Simulation summary

At the MACE-MPA-0 (machine-learned potential) level, AgCuNa4Cl6 (Cmmm) shows a formation energy of -1.41 eV per atom. According to r2SCAN+rVV10+SOC, BiCuSr(11-20) surface (P-6m2) (9.1 Å film) has an ionization energy of 3.39 eV. At the DFT (LDA) level, YFeGe2 (R-3m) (remark: not the ground state) shows a computed band gap of 0.00 eV. At the PBEsol+DMFT level, Ga substituting for Ru in RuO2 (Pa-3) (1 in 8) shows a largest lasting moment of a d shell in the paramagnet of 1.304 μB and a largest instantaneous moment of a d shell of 2.036 μB. According to DFT-PBEsol, Co5Si(110) surface (P4/mmm) (3.6 Å film) has a surface energy of 2.44 J/m². According to DFT-PBEsol, a neutral La-on-Ga antisite (4-fold site) in La2Ir4CuGa3 (P-4m2) (30-atom cell) has a density of states within about 0.4 eV of the Fermi level of 0.451 states/eV per atom. At the BEEF-vdW level, Sn5GaMg4 (P4/mmm) shows a density of states within about 0.2 eV of the Fermi level of 0.423 states/eV per atom. According to DFT-r2SCAN, AgV4S8 (I-4m2) has a density of states within about 0.4 eV of the Fermi level of 0.875 states/eV per atom.